Calculated properties

When CoH(PF3)4(ads) → Co(PF3)4(ads) + H(ads) on CoSi2(110) with mixed Co/Si termination is calculated with RPBE//rev-vdW-DF2 (remark: this method puts whole depositions too far uphill), the reaction energy (each species adsorbed separately) is 0.83 eV.
We ran rev-vdW-DF2 on *CCHCHCHCO → *CCHCHCHC + *O over Rh(100) (remark: not checked against measurements) and found that its reaction energy (each species adsorbed separately) is -0.11 eV.
We ran RPBE//rev-vdW-DF2 on the reaction Al(CH3)3* → Al(CH3)2* + CH3* on Al-terminated Al3Ta(110) precovered with 3.6 N(CH3)2 per nm² (1.4 nm² cell) (remark: this method puts whole depositions too far uphill; it may split as it lands; the layer rearranges into a higher form than its reference, and a lower one may exist) and found that its reaction energy (each species adsorbed separately) is 0.49 eV.
We ran rev-vdW-DF2 on c-[C(CH3)(O)CHCHCHCH]* → CH3C(O)CHCHCHCH* on Pt(111) (remark: not checked against measurements) and found that its reaction energy (each species adsorbed separately) is -0.28 eV.
When the reaction Zn-O + H2 → Zn-H + H-O of one molecule with one Zn-O bond in Zn2SiO4 with an amorphous structure (one 2.01 Å Zn–O bond selected for low product energy, attacked Zn with 5 O neighbours, leaving O with 1 Si and 2 Zn neighbours at 95° and 140° to the bond) is calculated with rev-vdW-DF2 on r2SCAN+rVV10 geometries (remark: the same calculation in r2SCAN+rVV10 missed its lab check on reaction energies; a learned potential made the glass; other bonds change too; the search is unsure in glasses with a metal; reducing the cations instead may be far more favourable), the reaction energy (from the free gas and the empty glass, negative if favourable) is -0.64 eV.
We ran rev-vdW-DF2 on r2SCAN+rVV10 geometries on the reaction Hf-N + H2 → Hf-H + H-N of one molecule with one Hf-N bond in amorphous Hf2Si2O5N2 (mean over 3 typical bonds) (remark: the same calculation in r2SCAN+rVV10 missed its lab check on reaction energies; a learned potential made the glass; the search is unsure in glasses with a metal; at some sites the attacked bond doesn't fully break; the product is barely a minimum; at some sites the search may have missed a lower form; at some sites it includes a lasting rearrangement of the glass) and found that its reaction energy (from the free gas and the empty glass, negative if favourable) is 1.78 eV.
When the reaction Al(Me-amd)I* → Al(Me-amd)* + I* on Al-terminated Ni2Al3(10-11) (Me-amd: N,N'-dimethylacetamidinate) is calculated with rev-vdW-DF2 (remark: this method puts whole depositions too far uphill), the reaction energy (each species adsorbed separately) is 0.02 eV.
We ran RPBE//rev-vdW-DF2 on SiF2N(CH3)2(ads) → SiFN(CH3)2(ads) + F(ads) on tetragonal MoSi2(110) (Mo/Si termination) (remark: not checked against measurements) and found that its reaction energy (each species adsorbed separately) is 0.62 eV.
When the reaction C2H4* → 2 CH2* on Al/Cu-terminated θ-CuAl2(101) is calculated with r2SCAN+rVV10//rev-vdW-DF2 (remark: not checked against measurements), the reaction energy (each species adsorbed separately) is 0.13 eV.
We ran rev-vdW-DF2 on the reaction MoO2(acac)2* → MoO2(CH3C(O)CHC(CH2)O)(acac)* + H* on Mo(111) (acac: acetylacetonate) (remark: this method puts whole depositions too far uphill) and found that its reaction energy (each species adsorbed separately) is -1.27 eV.
We ran RPBE//rev-vdW-DF2 on the reaction Al(N(CH3)2)(hfac)* → Al(N(CH3)2)* + hfac* on Al/Cu-terminated η2-CuAl(001) (axes b < c < a) (hfac: hexafluoroacetylacetonate) (remark: this method puts whole depositions too far uphill) and found that its reaction energy (each species adsorbed separately) is 0.58 eV.
We ran r2SCAN+rVV10//rev-vdW-DF2 on the reaction SiHCl3* → SiHCl2* + Cl* on Ni-terminated δ-Ni2Si(100) (axes b < a < c) precovered with 5.7 CO per nm² (1.05 nm² cell) (remark: not checked against measurements; the layer rearranges into a higher form than its reference, and a lower one may exist; it may split as it lands) and found that its reaction energy (each species adsorbed separately) is -0.79 eV.